Calculated properties

Compound; Symmetry; Functional; Remark; Enthalpy of formation [eV/atom]
La5YAu4In2; I4mm; optB86b-vdW; doubtful: it includes the strain energy of another functional's geometry; -0.72
Mg2Hg5Te7; R3m; PET-OMat-S (machine-learned potential); -; -0.36
Ca2MgH6; P-3m1; RPA@r2SCAN; -; -0.46
RbNaZnS2; C2/c; PBEsol+D3(BJ); doubtful: it includes the strain energy of another functional's geometry; -1.11
KNaAl2Si2; P4mm; PET-OMat-S (machine-learned potential); -; -0.09
Cs5AuO2Se; P4/mmm; SevenNet-0 (machine-learned potential); -; -1.04
W3MoC4; Pmm2; r²SCAN; -; -0.23
YPdAu4; R3m; PET-MAD-S 1.6 (machine-learned potential); -; -0.57
La2Cd4Zn2GaSn; C222; HSE06; -; -0.35
SrCaF2; R-3m; LDA; -; -3.23
Bi2O2S; Pnnm; PBEsol; -; -1.03
SnPbSi2CGe3; Cm; LDA; doubtful: it includes the strain energy of another functional's geometry; 0.37